| Crystal | System | Functional | Remark | Result |
|---|---|---|---|---|
| unsupported (100) nanosheet comprising 6 cationic layers of orthorhombic Pbcn-ZrO$_2$ | Miller indices referred to a 5.0 × 5.6 × 5.2 Å cell, 2 H$_2$O adsorbed per 29 Å² surface cell on each side | r2SCAN+rVV10 | not checked against measurements; the Pbcn crystal isn't quite a minimum | ⟨d$_M$–O⟩ for surface μ_3-O 2.15 angstrom; mean QTAIM charge of surface O with 3 nearest-neighbour cations -1.32 e; mean bond distance from surface OH to its 2 neighbouring cations 2.26 angstrom; average Bader charge of surface OH bonded to 2 cations -0.70 e |
| isolated slab with 5 metal-atom layers built from bulk ferroelectric Pca21 Hf$_{0.5}$Zr$_{0.5}$O$_2$ in the (111) orientation | c as the polar axis, Hf layers alternating with Zr layers, each surface carrying 6 adsorbed H$_2$O per 45 Å² | r2SCAN+rVV10 | not checked against measurements | mean M–(μ_3-O) bond distance on the face with negative bound charge 2.11 angstrom; average partial charge (Bader) of O with cation coordination number 3 at the negative polar surface -1.32 e; mean M–(μ_4-O) bond distance on the face with negative bound charge 2.18 angstrom; average partial charge (Bader) of O with cation coordination number 4 at the negative polar surface -1.34 e; average bond length of OH coordinated to 1 cation on the negatively polarized surface 2.09 angstrom; avg. Bader partial charge of OH (bound to 1 cation, negative polar surface) -0.67 e |
| isolated slab with 8 metal-atom layers built from bulk ferroelectric Pca21 HfO$_2$ in the (101) orientation | c as the polar axis, uptake of 3 H$_2$O per surface plus transfer of 1 H⁺ from the positive to the negative surface, cell area 36 Å² | r2SCAN+rVV10 | not checked against measurements | mean M–(μ_3-O) bond distance on the face with negative bound charge 2.11 angstrom; average partial charge (Bader) of O with cation coordination number 3 at the negative polar surface -1.31 e; average bond length of OH coordinated to 1 cation on the negatively polarized surface 2.05 angstrom; avg. Bader partial charge of OH (bound to 1 cation, negative polar surface) -0.69 e; average bond length of OH coordinated to 2 cations on the negatively polarized surface 2.20 angstrom; mean Bader charge of μ_2-OH on the face at the negative end of the polarization -0.70 e |